Calculated properties

| formula | case | method | remark | formation energy at the most stable site (charge +2) [eV] | formation energy at the most stable site (charge 0) [eV] |
|---|---|---|---|---|---|
| low-density a-InGaZnO4 containing one V_O, ρ = 5.24 g cm⁻³ | 168-atom model no. 1, EF = E_CBM, chemical potential from ½O2 | HSE06 (relaxed in HSE06) | a learned potential made the glass; not checked against measurements | 2.82 | 2.39 |